First-principles data

We ran PBEsol on BePb3S4 (space group P-43m, cubic) and found that its reflectivity at 589 nm is 26.69 %, its refractive index n (λ = 589 nm) is 2.727, its extinction coefficient at 589 nm is 0.994, its refractive index n (λ = 193 nm) is 1.212 and its extinction coefficient at 193 nm is 1.822.
When a neutral Hf interstitial in HfZr3O8 (space group I-42m, tetragonal) (24-atom cell) is calculated with PBEsol (remark: doubtful: two programs disagree under PBEsol), the reflectivity at 589 nm is 40.47 % and the extinction coefficient at 589 nm is 2.135.
When a neutral H interstitial in InGa2Al5N8 (space group C222) (32-atom cell) is calculated with r2SCAN, the reflectivity at 589 nm is 10.14 %, the refractive index n (λ = 589 nm) is 1.925, the refractive index n (λ = 193 nm) is 2.902 and the extinction coefficient at 193 nm is 0.848.
When Ta incorporated on the Y sublattice in AlB2-type yttrium diboride (1 in 8) is calculated with mBEEF, the reflectivity at 589 nm is 34.24 %, the refractive index n (λ = 589 nm) is 2.897, the extinction coefficient at 589 nm is 1.560, the refractive index n (λ = 193 nm) is 2.208 and the extinction coefficient at 193 nm is 1.542.